According to r2SCAN, RbOH·2H2O (I4mm) has a volumetric mass density of 2.62 g cm⁻³ and an atomization energy per atom of 3.53 eV per atom.
At the PBE level, Mn6Fe6Si5 (I4/mmm) shows an E_f of -0.01 eV per atom.
At the r2SCAN+rVV10 level, SbXeBr3 (I213) shows a volume of 39.7 Å³/atom.
At the r2SCAN level, CsRbMg2F6 (Fm-3m) shows a volumetric mass density of 4.51 g cm⁻³, an energy above the convex hull of competing phases of 34 meV per atom and an atomization energy per atom of 4.49 eV per atom.
According to r2SCAN, AgCo3CrS5 (R3m) has an E_f of -0.58 eV per atom.
At the PBE level, CsLi2GdI6 (R-3) shows a volume of 46.9 Å³/atom.
According to r2SCAN, LiTi2In (I4/mmm) has a magnetic moment per atom of 0.00 Bohr magnetons per atom.
At the diffusion Monte Carlo on cohesion (with LDA's fixed nodes, against r2SCAN) level, KMgSb (P4/nmm) shows a DMC correction to E_coh of -0.05 eV per atom.